Calculated properties

* hcp Ru asymmetric 77° GB (9 -5 -4 -3)/(-3 8 -5 -7) with interstitial O, MLFF-screened site, rank 35 out of 116 counting from the most stable, areal solute concentration 1.09 atoms/nm²: PBEsol (remark: not checked against measurements; the solute changed the boundary's structure; it moved off that site as it relaxed) ΔE_seg (reference: solute at its most stable site in bulk Ru, negative = favourable) -1.40 eV